iron cluster (n = 6) on a bare TiN(100) substrate, energetically best arrangement flat on the substrate | r2SCAN+rVV10 | shortest Fe-Fe distance within the cluster 2.37 Å | shortest distance to a surface N atom 1.93 Å | net Bader charge on the cluster 0.43 e | net Hirshfeld spin moment on the cluster 18.6 μB | adhesion energy against the free cluster frozen in this shape (positive if bound) 10.58 eV
a 3-atom Fe cluster on bare monoclinic HfO2(-111), lowest heaped or upright form | r2SCAN+rVV10 | shortest Fe-Fe distance within the cluster 2.22 Å | shortest distance to a surface O atom 1.88 Å | net Bader charge on the cluster 0.40 e | net Hirshfeld spin moment on the cluster 8.4 μB | adhesion energy against the free cluster frozen in this shape (positive if bound) 3.34 eV